First-principles data

| compound | case | functional | internuclear distance of the phosphorus-fluorine bond [Å] | adsorbate–surface P–Cu bond length [Å] | vertical distance above the highest heavy atom of the adsorbate-free surface [Å] |
|---|---|---|---|---|---|
| clean Cu(111) | P atom (bonded to 3 F, and to Cu of the surface) of intact adsorbed PF3, at a coverage of 1.14/nm² | r²SCAN+rVV10 | 1.56 | 2.14 | 2.2 |